DFT results

## Si-Ge bond breaking by F⁻(aq) in SiGe modeled as a Si(GeH3)(OH)2-GeH3 cluster, 1 further explicit water, etchant at 1 mol/L, associative path
ωB97M-V/SMD//B3LYP-D4 results
remark: this method missed its lab check; with so few waters the separated reactants lie too high, so the etchant seems too reactive
electronic energy of the entrance-channel complex relative to the separated-reactant asymptote: -63.3 kJ/mol
electronic energy ΔE of the first TS (formation of the silicon-fluorine bond) with the isolated reactants as zero: -44.3 kJ/mol
electronic energy of formation of the first intermediate (adduct) from the isolated reactants: -68.7 kJ/mol
electronic energy of the second transition state (Si–Ge bond breaking) with respect to the isolated reactants: -60.8 kJ/mol
relative electronic energy of the second intermediate (bond cleaved, new group at the center, separated reactants set to zero): -80.3 kJ/mol
electronic energy ΔE of the third TS (transfer of H) measured from the isolated reactants: -48.7 kJ/mol

## hydrolytic cleavage of the silicon–germanium bond of the SiGe model compound Si(OH)F2-GeH3 by H2O in an aqueous medium, pure water, 3 explicit water molecules added, via the associative pathway
ωB97M-V/SMD//B3LYP-D4 results
remark: this method missed its lab check
electronic energy of the entrance-channel complex relative to the separated-reactant asymptote: -31.0 kJ/mol
electronic energy of the first transition state (Si–O bond formation with 2 hydrogen transfers) with respect to the isolated reactants: 3.0 kJ/mol
electronic energy of formation of the first intermediate (adduct) from the isolated reactants: -28.0 kJ/mol
electronic energy of the second transition state (Si–Ge bond breaking) with respect to the isolated reactants: 28.0 kJ/mol
relative electronic energy of the second intermediate (bond cleaved, new group at the center, separated reactants set to zero): 10.9 kJ/mol
ΔE_el for separated reactants → TS3 (2 H transferred): 15.6 kJ/mol

## attack of H2O2 on the oxidized germanium nitride surface model GeF3-NH2 in water that cleaves Ge–N and leaves O–O intact, 1 M etchant, 3 more waters treated explicitly, associative channel
ωB97M-V/SMD//B3LYP-D4 results
remark: this method missed its lab check
electronic energy of the entrance-channel complex relative to the separated-reactant asymptote: -24.8 kJ/mol
electronic energy of formation of the first intermediate (adduct) from the isolated reactants: -53.2 kJ/mol
electronic energy of TS2 (H transfer) relative to the separated reactants: -49.0 kJ/mol
electronic energy of the adduct intermediate IM2 with respect to the separated reactants: -69.3 kJ/mol
electronic energy ΔE of the third TS (transfer of H) measured from the isolated reactants: -58.6 kJ/mol
E_el(INT3, adduct) − E_el(separated reactants): -102.5 kJ/mol

## cleavage of the Zr-N bond by aqueous F⁻ in the ZrF3-NH2 cluster model of an oxidized Zr nitride surface, 1 M etchant, 3 more waters treated explicitly, bond from the metal to the incoming group forms first
ωB97M-V/SMD//B3LYP-D4 results
remark: this method missed its lab check; includes the metal's uptake of water; the metal may hold too few waters
electronic energy of the entrance-channel complex relative to the separated-reactant asymptote: -206.4 kJ/mol
electronic energy ΔE of the first TS (formation of the zirconium-fluorine bond) with the isolated reactants as zero: -191.9 kJ/mol
electronic energy change from separated reactants to the intermediate in which the metal has gained a ligand other than water and the bond is still intact: -248.8 kJ/mol
electronic energy of the second transition state (Zr–N bond breaking) with respect to the isolated reactants: -208.3 kJ/mol
electronic energy of the product complex relative to the isolated reactants: -243.8 kJ/mol

## aqueous-phase reaction of OH⁻ with SiH(SiH3)2-SiH3 (Si cluster model) that breaks the Si-Si bond, 1 further explicit water, etchant at 1 mol/L, associative path
ωB97M-V/SMD//B3LYP-D4 results
remark: this method missed its lab check; with so few waters the separated reactants lie too high, so the etchant seems too reactive
electronic energy of the entrance-channel complex relative to the separated-reactant asymptote: -14.3 kJ/mol
electronic energy ΔE of the first TS (formation of the silicon-oxygen bond) with the isolated reactants as zero: -20.6 kJ/mol
electronic energy of formation of the first intermediate (adduct) from the isolated reactants: -42.1 kJ/mol
E_el(TS2, Si–Si breaking) − E_el(separated reactants): -22.7 kJ/mol
relative electronic energy of the second intermediate (bond cleaved, new group at the center, separated reactants set to zero): -26.0 kJ/mol
electronic energy ΔE of the third TS (transfer of H) measured from the isolated reactants: -15.0 kJ/mol

## reaction of aqueous HF with Si(SiH3)3-H (a cluster model of silicon) that breaks the Si-H bond, 1 M etchant, 4 more waters treated explicitly, associative channel
ωB97M-V/SMD//B3LYP-D4 results
remark: this method missed its lab check
electronic energy of the entrance-channel complex relative to the separated-reactant asymptote: -21.8 kJ/mol
ΔE_elec of the intermediate (adduct) vs. separated reactants: 24.3 kJ/mol
relative electronic energy of TS2 (Si–H scission with H transfer, separated reactants = 0): 41.6 kJ/mol
electronic energy of the product complex relative to the isolated reactants: -61.7 kJ/mol

## aqueous cleavage of the Si-O bond of Si(OH)-O at a corner of the cube Si8O12, whose other corners bear H (a cluster model of SiO2) by acid hydrolysis with H3O⁺, 1 M etchant, 3 more waters treated explicitly, associative channel
ωB97M-V/SMD//B3LYP-D4 results
remark: this method missed its lab check; probably too high, as the hydronium must stay beside the bond
electronic energy of the entrance-channel complex relative to the separated-reactant asymptote: -32.2 kJ/mol
ΔE_elec of TS1 (Si–O formation, H transfer) vs. separated reactants: 20.3 kJ/mol
electronic energy of formation of the first intermediate (adduct) from the isolated reactants: 18.3 kJ/mol
electronic energy of the second transition state (2 hydrogen transfers) with respect to the isolated reactants: 40.8 kJ/mol
electronic energy of the adduct intermediate IM2 with respect to the separated reactants: 35.3 kJ/mol
electronic energy ΔE of the third TS (rupture of the Si–O bond) measured from the isolated reactants: 40.0 kJ/mol

## reaction in which H2SO5 in water oxidizes the germanium–silicon bond of the SiGe model cluster GeH(OH)2-SiH3, 1 mol dm⁻³ preassociated etchant, 3 further water molecules treated explicitly, oxidation in more than one elementary step
ωB97M-V/SMD//B3LYP-D4 results
remark: this method missed its lab check
electronic energy of the entrance-channel complex relative to the separated-reactant asymptote: -54.7 kJ/mol
electronic energy of the first transition state (Si–O bond formation with 2 hydrogen transfers) with respect to the isolated reactants: 21.5 kJ/mol
electronic energy of the first intermediate relative to the separated reactants (with the bond whole): 4.4 kJ/mol
electronic energy of TS2 (Ge-Si bond cleavage and H transfer) relative to the separated reactants: 21.5 kJ/mol
electronic energy of the second intermediate relative to the separated reactants (with the bond broken and nothing in its place): -56.6 kJ/mol
electronic energy of the third transition state relative to the separated reactants (Ge-O forms, O-O breaks and 3 H transfers): -10.2 kJ/mol

## aqueous-phase scission of the Si–Si bond in SiH3-SiH3 (a molecular model of silicon) by HF, 1 M etchant, 2 more waters treated explicitly, associative channel
ωB97M-V/SMD//B3LYP-D4 results
remark: this method missed its lab check
electronic energy of the entrance-channel complex relative to the separated-reactant asymptote: -11.4 kJ/mol
electronic energy of the first transition state (Si–F bond formation with 2 hydrogen transfers) with respect to the isolated reactants: 63.4 kJ/mol
ΔE_elec of the intermediate (adduct) vs. separated reactants: 63.3 kJ/mol
ΔE_TS2 vs. isolated reactants, Si-Si scission + H transfer: 71.5 kJ/mol
electronic energy of the product complex relative to the isolated reactants: -107.0 kJ/mol

## HF2⁻-mediated Si–O bond scission in the SiO2 model cluster Si(OH)2F-OSiH3 in water, 1 M etchant, 4 more waters treated explicitly, associative channel
ωB97M-V/SMD//B3LYP-D4 results
remark: this method missed its lab check
electronic energy of the entrance-channel complex relative to the separated-reactant asymptote: -51.1 kJ/mol
electronic energy ΔE of the first TS (formation of the silicon-fluorine bond) with the isolated reactants as zero: -43.3 kJ/mol
electronic energy of formation of the first intermediate (adduct) from the isolated reactants: -64.5 kJ/mol
electronic energy of TS2 (H transfer) relative to the separated reactants: -40.1 kJ/mol
electronic energy of the adduct intermediate IM2 with respect to the separated reactants: -43.4 kJ/mol
electronic energy ΔE of the third TS (rupture of the Si–O bond) measured from the isolated reactants: -40.4 kJ/mol

## aqueous cleavage of the Si-C bond of SiF3-C6H5 (a cluster model of a low-k film, as made or after a plasma) by water, pure water, 3 explicit water molecules added, via the associative pathway
ωB97M-V/SMD//B3LYP-D4 results
remark: this method missed its lab check
electronic energy of the entrance-channel complex relative to the separated-reactant asymptote: -27.1 kJ/mol
electronic energy ΔE of the first TS (formation of the silicon-oxygen bond) with the isolated reactants as zero: -26.9 kJ/mol
ΔE_elec of the intermediate (adduct) vs. separated reactants: -38.8 kJ/mol
electronic energy of the second transition state (Si–C bond breaking with 3 hydrogen transfers) with respect to the isolated reactants: 84.5 kJ/mol
electronic energy of the product complex relative to the isolated reactants: -120.2 kJ/mol

## aqueous-phase reaction of OH⁻ with Si(SiH3)F2-SiH3 (Si cluster model) that breaks the Si-Si bond, no further explicit waters, etchant at 1 mol/L, associative path
ωB97M-V/SMD//B3LYP-D4 results
remark: this method missed its lab check; with so few waters the separated reactants lie too high, so the etchant seems too reactive
electronic energy of the entrance-channel complex relative to the separated-reactant asymptote: -10.0 kJ/mol
electronic energy of formation of the first intermediate (adduct) from the isolated reactants: -153.0 kJ/mol
E_el(TS2, Si–Si breaking) − E_el(separated reactants): -114.0 kJ/mol
relative electronic energy of the second intermediate (bond cleaved, new group at the center, separated reactants set to zero): -116.4 kJ/mol
electronic energy ΔE of the third TS (transfer of H) measured from the isolated reactants: -112.6 kJ/mol
electronic energy of the product complex relative to the isolated reactants: -216.7 kJ/mol